## thermal ALD of Ru on Ru(10-15) from Ru(CH2CHCHCH2)(PhEt), then N2H4, doses: 10 Pa for 2 s then 100 Pa for 10 s, with 5 s purges, PhEt: ethylbenzene
a mean-field microkinetic model on RPBE//rev-vdW-DF2 (worse than guessing on published processes) results
remark: this model missed its lab check; every site acts as a step edge in the model; the precursor already loosens a ligand as it lands; the model has no sink for the precursor's carbon, so any that stays limits growth; self-limited growth
net Ru growth per cycle (300 °C): 0.24 atoms/nm²